| formula | system | method | remark | log₁₀ of the equilibrium fractional surface coverage of the undissociated molecule at 250 °C, reactions excluded |
|---|---|---|---|---|
| dried amorphous SiO2, with strained, exposed Si and 1.4 free OH per nm² | SiH3Cl adsorbed, 1.45 nm² cell, gas at 10 Pa | transition-state theory on HSE06-D3(BJ)//r2SCAN+rVV10 | not checked against measurements; one patch of a glass that a learned potential made; the slab has a lower form | -7.1 |